Calculated properties

Ga2Al2SiO8 in Cm | DFT (PBEsol) (remark: doubtful: it includes the strain energy of another functional's geometry) | formation enthalpy -2.49 eV/atom